the reaction Zn(C2H5)2(g) + MoO2Cl2(g) → Mo(s) + ZnCl2(g) + C2H6(g) + 2 CO(g) + 2 H2(g) was studied in optB88-vdW//rev-vdW-DF2 (remark: this method missed its lab check, putting depositions too far uphill), where its electronic reaction energy equals 2.24 eV, its reaction free energy with each gas at 1 bar (200 °C) equals -0.64 eV, its reaction free energy with each gas at 1 bar (300 °C) equals -1.15 eV and its reaction free energy with each gas at 1 bar (400 °C) equals -1.65 eV.

the reaction Ru(chd)(CO)3(g) + 3/2 O2(g) → Ru(s) + C6H6(g) + 3 CO2(g) + H2(g) (chd: 1,3-cyclohexadiene) was studied in rev-vdW-DF2 (remark: this method missed its lab check, putting depositions too far uphill), where its electronic reaction energy equals -6.98 eV, its reaction free energy with each gas at 1 bar (200 °C) equals -8.48 eV, its reaction free energy with each gas at 1 bar (300 °C) equals -8.76 eV and its reaction free energy with each gas at 1 bar (400 °C) equals -9.03 eV.

the reaction MoCl4(g) + 6 SiH2Cl2(g) → MoSi2(s) + 4 SiCl4(g) + 6 H2(g) was studied in optB88-vdW//rev-vdW-DF2 (remark: this method missed its lab check, putting depositions too far uphill), where its electronic reaction energy equals -3.73 eV, its reaction free energy with each gas at 1 bar (200 °C) equals -4.58 eV, its reaction free energy with each gas at 1 bar (300 °C) equals -4.71 eV and its reaction free energy with each gas at 1 bar (400 °C) equals -4.85 eV.

the reaction 3 Ir(C2H4)2Cp(g) + 5 SiH3N(CH3)2(g) → Ir3Si5(s) + 3 CpH(g) + 17/2 C2H4(g) + 5 HCN(g) + 27/2 H2(g) was studied in r²SCAN+rVV10//rev-vdW-DF2 (remark: this method missed its lab check, putting depositions too far uphill), where its electronic reaction energy equals 9.21 eV, its reaction free energy with each gas at 1 bar (200 °C) equals -7.36 eV, its reaction free energy with each gas at 1 bar (300 °C) equals -10.29 eV and its reaction free energy with each gas at 1 bar (400 °C) equals -13.22 eV.

the reaction Rh(acac)(cod)(g) + 3/2 CH3CH(CH3)OH(g) → Rh(s) + 3/2 CH3C(CH3)O(g) + CH2CO(g) + 5 C2H4(g) + CO(g) (acac: acetylacetonate, cod: 1,5-cyclooctadiene) was studied in optB88-vdW//rev-vdW-DF2 (remark: this method missed its lab check, putting depositions too far uphill), where its electronic reaction energy equals 5.69 eV, its reaction free energy with each gas at 1 bar (200 °C) equals -0.05 eV, its reaction free energy with each gas at 1 bar (300 °C) equals -1.12 eV and its reaction free energy with each gas at 1 bar (400 °C) equals -2.17 eV.

Within r²SCAN+rVV10//rev-vdW-DF2, the reaction Al(CH3CH(CH2)CH3)3(g) + Rh(CH2CHCH2)3(g) → RhAl(s) + 3 CH3C(CH2)CH3(g) + 3 CH2CCH2(g) + 3 H2(g) (remark: this method missed its lab check, putting depositions too far uphill) is found to have an electronic reaction energy of 4.14 eV, a reaction free energy with each gas at 1 bar (200 °C) of -1.88 eV, a reaction free energy with each gas at 1 bar (300 °C) of -2.93 eV and a reaction free energy with each gas at 1 bar (400 °C) of -3.98 eV.

the reaction Ir(C2H4)2Cp(g) + 9 (CH3)2NNH2(g) → Ir(s) + 9 CH3NCH2(g) + 9 HCN(g) + 31/2 H2(g) was studied in r²SCAN+rVV10//rev-vdW-DF2 (remark: this method missed its lab check, putting depositions too far uphill), where its electronic reaction energy equals 17.99 eV, its reaction free energy with each gas at 1 bar (200 °C) equals -2.64 eV, its reaction free energy with each gas at 1 bar (300 °C) equals -6.02 eV and its reaction free energy with each gas at 1 bar (400 °C) equals -9.45 eV.

Within r²SCAN+rVV10//rev-vdW-DF2, the reaction Ti(CH3)Cl3(g) + 7/4 Si2H6(g) → TiSi2(s) + 3/2 SiCl2(g) + 19/4 H2(g) + CH4(g) (remark: this method missed its lab check, putting depositions too far uphill) is found to have an electronic reaction energy of 1.03 eV, a reaction free energy with each gas at 1 bar (200 °C) of -1.39 eV, a reaction free energy with each gas at 1 bar (300 °C) of -1.86 eV and a reaction free energy with each gas at 1 bar (400 °C) of -2.33 eV.

the reaction 1/4 [CuCl]4(g) + 1/2 N2H4(g) → Cu(s) + 1/2 NHNH(g) + HCl(g) was studied in RPBE//rev-vdW-DF2 (remark: this method missed its lab check, putting depositions too far uphill), where its electronic reaction energy equals 0.69 eV, its reaction free energy with each gas at 1 bar (200 °C) equals 0.13 eV, its reaction free energy with each gas at 1 bar (300 °C) equals 0.05 eV and its reaction free energy with each gas at 1 bar (400 °C) equals -0.04 eV.

Within optB88-vdW//rev-vdW-DF2, the reaction TiBr4(g) + 13/3 Al(CH3)3(g) + 13/2 H2(g) → Al3Ti(s) + 4/3 AlBr3(g) + 13 CH4(g) (remark: this method missed its lab check, putting depositions too far uphill) is found to have an electronic reaction energy of -8.70 eV, a reaction free energy with each gas at 1 bar (200 °C) of -7.82 eV, a reaction free energy with each gas at 1 bar (300 °C) of -7.86 eV and a reaction free energy with each gas at 1 bar (400 °C) of -7.86 eV.